When Sr3Zn3Al (space group C2/m) is calculated with r²SCAN, the volume is 28.3 Å³ per atom.
We ran r2SCAN+rVV10 on Ce5Sb3 (space group P6_3/mcm) and found that its volume is 31.0 Å³ per atom.
When K2MgSnO4 (space group I-4) is calculated with r²SCAN, the volume is 16.8 Å³ per atom.
We ran r²SCAN on CaWON2 (space group Pmc2_1) and found that its volume is 12.8 Å³ per atom.
We ran r2SCAN+U+rVV10 on K2MoBr4F2 (space group Fmmm) and found that its volume is 26.4 Å³ per atom.
We ran r²SCAN on Sr2Pt5Ge4 (space group Fmmm) and found that its volume is 20.1 Å³ per atom.
We ran r2SCAN+U on Na2UNpO6 (space group P21/c) and found that its volume is 14.1 Å³ per atom.
When Ba6BiP2I3 (space group C2/m) is calculated with r2SCAN+rVV10, the volume is 42.0 Å³ per atom.